First-principles data

ScInN2 in R-3m, +3% uniaxial strain along [0001] | DFT (PBE) | hole effective mass (harmonic mean over directions): 0.432 m_0 | strain energy Es: 10.70 meV atom⁻¹ | uniaxial stress (+ tensile, − compressive): 9.536 GPa
tetragonal Cu2CaSi2 in I4/mmm, at 4 GPa | DFT (LDA) | volume strain εV: -3.324 %
orthorhombic Fe2SSe in C222 | DFT (PBEsol) | near-Fermi-level density of states (DOS, window half-width ≈ 0.4 eV): 1.252 states/eV per atom | highest spin moment of any atom: 2.827 μB
hexagonal AlGaIn2O6 in P-6m2 | DFT (PBEsol) | hole effective mass (harmonic mean over directions): 1.780 m_0 | VRH shear modulus G: 83.28 GPa | Young's modulus E in the Hill approximation: 218.2 GPa | C11: 289.3 GPa | C12: 152.5 GPa
trigonal CdGe2SnO5 in P3m1 | rev-vdW-DF2 | mass per unit volume: 5.689 g/cm³ | average nearest-neighbor distance: 2.115 angstrom | unit-cell edge length a: 3.323 angstrom | unit-cell parameter c: 13.93 angstrom | avg. NN distance at the Cd site (3 neighbors): 2.074 angstrom
monoclinic AlSc4InSb6 in Cm | DFT (PBE) | conduction-band effective mass: 0.61 m_0
cubic SnSi3Ge4 in P-43m | GW (G₀W₀@PBEsol) | calculated bandgap: 0.66 eV
tetragonal LaCa2CP in P4mm, -0.75% (001) biaxial strain | DFT (PBEsol) | V/N: 24.5 Å^3/atom